GGA-PBEsol gives a neutral magnesium antisite on the titanium site (Mg_Ti) in CMgTi2 (space group #166) (28-site supercell) a density of states within about 0.4 eV of the Fermi energy of 0.576 states/eV per atom.
GGA-PBEsol gives tin replacing phosphorus (Sn_P) in NiAs-type aluminum phosphide (space group #194) (on 1 of 18 sublattice sites) a density of states within about 0.4 eV of the Fermi energy of 0.186 states/eV per atom.
TASK predicts that Zr3AlC (space group Cmcm) has a density of states within about 0.4 eV of the Fermi energy of 0.570 states/eV per atom.
r²SCAN predicts that a neutral Co vacancy in YCoSb2 (space group P4/nmm) (32-atom cell) has a density of states within about 0.4 eV of the Fermi energy of 0.500 states/eV per atom, a spin polarisation near the Fermi level of -13.46 %, a total magnetic moment per cell of 7.345 μB and a maximum site-projected spin moment of 1.274 μB.
r2SCAN+rVV10 gives Ni3Au2CuSn6 (space group P-31m) a density of states within about 0.4 eV of the Fermi energy of 0.403 states/eV per atom.
HSE gives Fe2Hf3Si4 (space group #12) a density of states within about 0.4 eV of the Fermi energy of 0.309 states/eV per atom.
N12 gives Nb14AlB13 (space group C2) a density of states within about 0.4 eV of the Fermi energy of 0.263 states/eV per atom.
r²SCAN predicts that Mo15Sb10Si2 (space group #8) (near configuration) has a density of states within about 0.4 eV of the Fermi energy of 0.521 states/eV per atom and a pair interaction energy (negative = attractive) of -0.079 eV.
r2SCAN+SOC predicts that a neutral hydrogen interstitial (H_i) in MoSi2Ta3 (space group #42) (36-site supercell) has a density of states within about 0.4 eV of the Fermi energy of 0.595 states/eV per atom.
GGA-PBEsol gives MnRuScSi2 (space group #119) a density of states within about 0.4 eV of the Fermi energy of 0.525 states/eV per atom, a spin polarisation near the Fermi level of -10.05 % and a maximum site-projected spin moment of 2.455 μB.
r²SCAN predicts that Au8InPd2Sn (space group #2) has a density of states within about 0.4 eV of the Fermi energy of 0.304 states/eV per atom and a mixing energy relative to PdAu4In and PdAu4Sn in the C2/m structure of -0.981 meV per atom.
HSE predicts that a neutral silver antisite on the gallium site (Ag_Ga) in Ag2Ba4Ga (space group #166) (28-site supercell) has a density of states within about 0.4 eV of the Fermi energy of 0.677 states/eV per atom.